| Formula | Symmetry | Method | Result |
|---|---|---|---|
| Sr₃Au₄Ga₄ | No. 71 | r2SCAN | interband contribution to ε_2 at 3 eV 4.5; interband contribution to ε_2 at 5 eV 5.6 |
| CaCuAl | No. 62 | r2SCAN | interband contribution to ε_2 at 0.5 eV 33; interband contribution to ε_2 at 0.75 eV 42; interband contribution to ε_2 at 1 eV 44; interband contribution to ε_2 at 1.25 eV 39; interband contribution to ε_2 at 1.5 eV 35; interband contribution to ε_2 at 2 eV 20 |
| MgHf₂ZrN | No. 123 | r2SCAN | interband contribution to ε_2 at 3 eV 15; interband contribution to ε_2 at 5 eV 6.0 |
| YNiCuSn₂ | No. 119 | r2SCAN | interband contribution to ε_2 at 0.5 eV 25; interband contribution to ε_2 at 0.75 eV 26; interband contribution to ε_2 at 1 eV 15; interband contribution to ε_2 at 1.25 eV 13; interband contribution to ε_2 at 1.5 eV 13; interband contribution to ε_2 at 2 eV 13 |
| Y₃RhIr₂Ga₂Sn | No. 38 | r2SCAN | interband contribution to ε_2 at 0.5 eV 66; interband contribution to ε_2 at 0.75 eV 55; interband contribution to ε_2 at 1 eV 36; interband contribution to ε_2 at 1.25 eV 26; interband contribution to ε_2 at 1.5 eV 21; interband contribution to ε_2 at 2 eV 13 |
| Y₄SeS₃ | No. 194 | r2SCAN | interband contribution to ε_2 at 0.5 eV 97; interband contribution to ε_2 at 0.75 eV 39; interband contribution to ε_2 at 1 eV 19; interband contribution to ε_2 at 1.25 eV 26; interband contribution to ε_2 at 1.5 eV 19; interband contribution to ε_2 at 2 eV 5.0 |
| PdAuAl | No. 189 | r2SCAN | interband contribution to ε_2 at 3 eV 10; interband contribution to ε_2 at 5 eV 6.4 |
| Fe₅RhIr₂ | No. 139 | r2SCAN | interband contribution to ε_2 at 0.5 eV 69; interband contribution to ε_2 at 0.75 eV 60; interband contribution to ε_2 at 1 eV 36; interband contribution to ε_2 at 1.25 eV 28; interband contribution to ε_2 at 1.5 eV 21; interband contribution to ε_2 at 2 eV 22 |
| BaPtZn₂ | No. 160 | r2SCAN | interband contribution to ε_2 at 0.5 eV 57; interband contribution to ε_2 at 0.75 eV 41; interband contribution to ε_2 at 1 eV 24; interband contribution to ε_2 at 1.25 eV 20; interband contribution to ε_2 at 1.5 eV 16; interband contribution to ε_2 at 2 eV 11 |
| Rh2InP | Pmmn | r2SCAN | interband contribution to ε_2 at 0.5 eV 12; interband contribution to ε_2 at 0.75 eV 16; interband contribution to ε_2 at 1 eV 17; interband contribution to ε_2 at 1.25 eV 23; interband contribution to ε_2 at 1.5 eV 21; interband contribution to ε_2 at 2 eV 14 |
| YPtIn | No. 189 | r2SCAN | interband contribution to ε_2 at 3 eV 11; interband contribution to ε_2 at 5 eV 7.9 |
| Ti₄RhN₂ | No. 63 | r2SCAN | interband contribution to ε_2 at 3 eV 14; interband contribution to ε_2 at 5 eV 10 |
| HfTiRh₂ | No. 63 | r2SCAN | interband contribution to ε_2 at 3 eV 13; interband contribution to ε_2 at 5 eV 14 |
| SrCaPd₂Ga₂ | No. 164 | r2SCAN | interband contribution to ε_2 at 3 eV 5.1; interband contribution to ε_2 at 5 eV 3.3 |
| TiNbGaAl | No. 47 | r2SCAN | interband contribution to ε_2 at 0.5 eV 45; interband contribution to ε_2 at 0.75 eV 46; interband contribution to ε_2 at 1 eV 37; interband contribution to ε_2 at 1.25 eV 28; interband contribution to ε_2 at 1.5 eV 21; interband contribution to ε_2 at 2 eV 15 |
| Pt₂SbS₆ | No. 12 | r²SCAN+rVV10 | interband contribution to ε_2 at 3 eV 19; interband contribution to ε_2 at 5 eV 8.5 |
| Ca₃Mg₇Ag₄ | No. 12 | r2SCAN | interband contribution to ε_2 at 3 eV 3.3; interband contribution to ε_2 at 5 eV 2.5 |
| Ti₂CoB₂ | No. 65 | r2SCAN | interband contribution to ε_2 at 0.5 eV 39; interband contribution to ε_2 at 0.75 eV 30; interband contribution to ε_2 at 1 eV 20; interband contribution to ε_2 at 1.25 eV 22; interband contribution to ε_2 at 1.5 eV 20; interband contribution to ε_2 at 2 eV 18 |
| Y₄SiPS₂ | No. 10 | r2SCAN | interband contribution to ε_2 at 0.5 eV 2.6; interband contribution to ε_2 at 0.75 eV 1.6; interband contribution to ε_2 at 1 eV 2.6; interband contribution to ε_2 at 1.25 eV 3.6; interband contribution to ε_2 at 1.5 eV 6.8; interband contribution to ε_2 at 2 eV 7.6 |
| SrCa₂Ge₆ | No. 191 | r2SCAN | interband contribution to ε_2 at 0.5 eV 30; interband contribution to ε_2 at 0.75 eV 58; interband contribution to ε_2 at 1 eV 28; interband contribution to ε_2 at 1.25 eV 16; interband contribution to ε_2 at 1.5 eV 13; interband contribution to ε_2 at 2 eV 22 |
| Ti6VTe2 | P-62m | r2SCAN | interband contribution to ε_2 at 0.5 eV 75; interband contribution to ε_2 at 0.75 eV 58; interband contribution to ε_2 at 1 eV 37; interband contribution to ε_2 at 1.25 eV 34; interband contribution to ε_2 at 1.5 eV 29; interband contribution to ε_2 at 2 eV 22 |
| Y₃Pt₂Al₉ | No. 71 | r2SCAN | interband contribution to ε_2 at 3 eV 16; interband contribution to ε_2 at 5 eV 8.3 |
| Rh₃ZnGa₂ | No. 164 | r2SCAN | interband contribution to ε_2 at 3 eV 13; interband contribution to ε_2 at 5 eV 4.4 |
| Nb₂BN | No. 63 | r2SCAN | interband contribution to ε_2 at 0.5 eV 48; interband contribution to ε_2 at 0.75 eV 25; interband contribution to ε_2 at 1 eV 22; interband contribution to ε_2 at 1.25 eV 21; interband contribution to ε_2 at 1.5 eV 23; interband contribution to ε_2 at 2 eV 18 |
| Ca₂RuGa | No. 160 | r²SCAN+rVV10 | interband contribution to ε_2 at 0.5 eV 45; interband contribution to ε_2 at 0.75 eV 27; interband contribution to ε_2 at 1 eV 16; interband contribution to ε_2 at 1.25 eV 14; interband contribution to ε_2 at 1.5 eV 24; interband contribution to ε_2 at 2 eV 17 |
| SrIrZnGa₂ | No. 123 | r2SCAN | interband contribution to ε_2 at 3 eV 16; interband contribution to ε_2 at 5 eV 8.7 |
| Mn₃Ga | No. 225 | r2SCAN | interband contribution to ε_2 at 0.5 eV 22; interband contribution to ε_2 at 0.75 eV 19; interband contribution to ε_2 at 1 eV 17; interband contribution to ε_2 at 1.25 eV 23; interband contribution to ε_2 at 1.5 eV 16; interband contribution to ε_2 at 2 eV 10 |
| Fe₂Rh | No. 139 | r2SCAN | interband contribution to ε_2 at 0.5 eV 14; interband contribution to ε_2 at 0.75 eV 16; interband contribution to ε_2 at 1 eV 26; interband contribution to ε_2 at 1.25 eV 27; interband contribution to ε_2 at 1.5 eV 26; interband contribution to ε_2 at 2 eV 24 |
| PrAgSn | P63mc | r2SCAN | interband contribution to ε_2 at 3 eV 13; interband contribution to ε_2 at 5 eV 7.7 |
| HfZr₂As₃ | No. 71 | r2SCAN | interband contribution to ε_2 at 3 eV 11; interband contribution to ε_2 at 5 eV 11 |
| Mg₆PdIn₅ | No. 65 | r2SCAN | interband contribution to ε_2 at 0.5 eV 111; interband contribution to ε_2 at 0.75 eV 46; interband contribution to ε_2 at 1 eV 30; interband contribution to ε_2 at 1.25 eV 26; interband contribution to ε_2 at 1.5 eV 28; interband contribution to ε_2 at 2 eV 22 |
| PtZn₂Al₆ | No. 71 | r2SCAN | interband contribution to ε_2 at 3 eV 28; interband contribution to ε_2 at 5 eV 5.2 |